## Mg3BN3 (P63/mmc), Mg vacancy, site 4f at 1/3 2/3 0.12
r²SCAN with HSE06 band edges results
number of singly occupied orbitals in the 0 charge state: 0.00
number of singly occupied orbitals in the -1 charge state: 1
number of singly occupied orbitals in the -2 charge state: 0.00

## NaBaP3O9 (P212121), interstitial H, in the growth that favours it most
r²SCAN with HSE06 band edges results
defect formation energy at mid-gap: 1.38 eV

## Ga3AlN4 (Cm)
r²SCAN with HSE06 band edges results
p-type Fermi-level pinning energy relative to the valence band maximum: 0.27 eV
n-type doping limit (E_CBM − EF): -0.87 eV

## epsilon-dititanium nitride (P42/mnm), (001) facet, outermost layer half a layer of Ti2N, subsurface Ti2N
DFT (r2SCAN) results
direction-averaged surface stress (tensile positive): 0.4 N/m

## Ta4Na2O11 (R-3c), (10-14) facet, outermost layer 2 O, subsurface Ta2O, from the bulk band edges
hybrid DFT (HSE06) results
conduction band minimum below the vacuum level: 3.53 eV

## calcium titanate-type magnesium aluminium oxide, O-site vacancy, 8f site at (0, 0.27, 0.61), most favorable growth conditions for the defect
r²SCAN with HSE06 band edges results
remark: further charges may be stable
formation energy (charge +2, Fermi level at VBM): -5.78 eV
formation energy (charge +1, Fermi level at VBM): -2.23 eV
formation energy (charge 0, Fermi level at VBM): 1.83 eV

## rocksaline MoMgN2, interstitial Mo
r²SCAN with HSE06 band edges results
number of singly occupied orbitals in the +3 charge state: 1
number of singly occupied orbitals in the +2 charge state: 0.00
number of singly occupied orbitals in the +1 charge state: 1
number of singly occupied orbitals in the 0 charge state: 0.00

## Nb3SiTe6 (Pnma)
r²SCAN+rVV10 results
area-normalized exfoliation energy: 23.0 meV/Å²
exfoliation energy: 85 meV per atom
work function of the layer: 4.97 eV
net magnetic moment of the monolayer: 1 μB per formula unit

## Ga3Nd5 (I4/mcm), (001) facet, outermost layer half a layer of Ga, subsurface 2 Nd
DFT (r2SCAN) results
direction-averaged surface stress (tensile positive): 0.2 N/m

## Al3Co4Si (P4/mmm), (001) facet, outermost layer Al, subsurface Co, Al and Co and, on the other side, outermost layer Co, subsurface Si
DFT (r2SCAN) results
mean surface excess energy per unit area: 2.58 J/m^2
mean tensile surface stress τ (in-plane average): 1.2 N/m

## Sc2Ni2O7 (Fd-3m), substitutional Mg on the Sc site
r²SCAN with HSE06 band edges results
number of singly occupied orbitals in the 0 charge state: 1
number of singly occupied orbitals in the -1 charge state: 0.00

## Sc2Si9B36C (Cm), (20-1) facet, outermost layer Si3B3C, subsurface Si, from the bulk band edges
hybrid DFT (HSE06) results
VBM depth below vacuum: 5.42 eV

## Zr3CN2 (P-3m1), (0001) facet, outermost layer Zr, subsurface C
DFT (r2SCAN) results
vacuum work function: 4.43 eV

## chalcopyrite copper aluminum selenide, neutral Cu-site vacancy, Cu-rich chemical potentials
DFT (r2SCAN) results
formation energy of the unrelaxed defect: 0.41 eV

## YBiSe3 (P21/m), V on Y's site, in the growth that favours it most
r²SCAN+rVV10 with HSE06 band edges results
defect formation energy at mid-gap: 0.73 eV

## BaAl(BO3)F2 (barium aluminum borate difluoride) (P-62c), neutral F-site vacancy, F-rich chemical potentials
DFT (r2SCAN) results
ΔEf: 6.85 eV

## 4M-yttrium selenide fluoride, interstitial Y
DD-RSH-CAM results
(0/−) acceptor level above the valence band: 3.68 eV
(0/−) acceptor level below the conduction band: 0.03 eV

## rutile tin(IV) oxide, substitutional Si on the Sn site
hybrid DFT (HSE06) results
(2+/+) double donor level above the valence band: 0.15 eV
(2+/+) double donor level below the conduction band: 2.69 eV
(+/0) donor level above the valence band: 0.49 eV
(+/0) donor level below the conduction band: 2.35 eV

## zinc-blende indium monophosphide, C_i diffusion, charge state 0, unpaired electrons: 2
RPA+ on r²SCAN's orbitals results
remark: If the spin changes on the way, to 0 unpaired electrons, the barrier in r2SCAN could be as low as 1.05 eV; If the spin changes on the way, to 0 unpaired electrons, the barrier in HSE06 could be as low as 1.12 eV
E_mig for diffusion in three dimensions: 1.32 eV

## rutile ZnF2 (P42/mnm), Sc on Zn's site
r²SCAN with HSE06 band edges results
remark: further charges may be stable
zero-phonon line energy E_ZPL for capture of a hole by the defect with charge 0: 5.29 eV
Franck-Condon shift dFC for capture of a hole by a center of charge 0: 1.54 eV
mean phonon energy ħω for hole capture at q = 0: 54 meV
Huang–Rhys factor S (lower bound, hole capture, q = 0): 28.7
classical barrier for nonradiative hole capture in charge state 0: 2.29 eV
luminescence band maximum for radiative capture of a hole by the defect with charge 0: 3.75 eV

## BaP8 (P-1), substitutional Se on the P site, Wyckoff position 2i (0.1, 0.38, 0.67)
hybrid DFT (HSE06) results
remark: further charges may be stable
(+/−) transition level above the valence band: 0.98 eV
(+/−) transition level below the conduction band: 0.46 eV

## monoclinic hafnium(IV) oxide, O–S complex (O_i–S_O)
hybrid DFT (HSE06) results
remark: S_O–O_i(0) has rearranged away from the named sites
(0/2−) transition level above the valence band: 3.19 eV
(0/2−) transition level below the conduction band: 2.50 eV

## Sr2PO3N (Pnma), (101) surface, ending in 2 O over Sr
DFT (r2SCAN) results
surface energy γ: 1.01 J/m^2

## Ba3Sc4O9 (R-3m), (02-27) surface, ending in Ba3Sc4O9 over Ba3Sc4O9
DFT (r2SCAN) results
energy of occupied surface states above the valence band maximum: 0.57 eV
E_CBM − ESS (lowest unoccupied surface state): 0.62 eV
direction-averaged surface stress (tensile positive): 1.2 N/m

## BaNbSbO6 (P-31c), O vacancy, in the growth that favours it most
r²SCAN with HSE06 band edges results
remark: further charges may be stable
defect formation energy at mid-gap: 0.36 eV

## NbCuF6 (Fm-3m), (100) facet, outermost layer F, subsurface CuNbF4
DFT (r2SCAN) results
E_CBM − ESS (lowest unoccupied surface state): 0.12 eV
direction-averaged surface stress (tensile positive): 1.1 N/m

## BaGa2Sb2 (Pnma), (201) surface, ending in Sb over Ba and Ga, from the bulk band edges
hybrid DFT (HSE06) results
VBM depth below vacuum: 3.89 eV

## RbCu2VS4 (Ama2), Dy on Cu's site, site 4b at 0.25 0.4 0.25
DD-RSH-CAM results
remark: further charges may be stable; 4f levels left out
(2+/+) double donor level above the valence band: 0.05 eV
(2+/+) double donor level below the conduction band: 3.01 eV
(+/0) donor level above the valence band: 2.67 eV
(+/0) donor level below the conduction band: 0.40 eV

## Mn2Nb Laves phase, (0001) facet, outermost layer 3 Mn, subsurface Nb
DFT (r2SCAN) results
vacuum work function: 4.25 eV

## AgScSnS4 (Imma), (001) surface, ending in Sn2S4 over Ag, from the bulk band edges
DFT (r2SCAN) results
VBM depth below vacuum: 5.95 eV

## Zn3BeTe4 (P-43m), (100) surface, ending in half a plane of Zn over 2 Te, from the bulk band edges
r²SCAN+rVV10 results
VBM depth below vacuum: 5.13 eV

## Sr4LiSi4N8F (P4nc), (100) facet, outermost layer SrSi, subsurface N
DFT (r2SCAN) results
vertical relaxation of surface silicon (negative towards the centre of the slab): -0.15 angstrom
vertical relaxation of surface strontium (negative towards the centre of the slab): 0.31 angstrom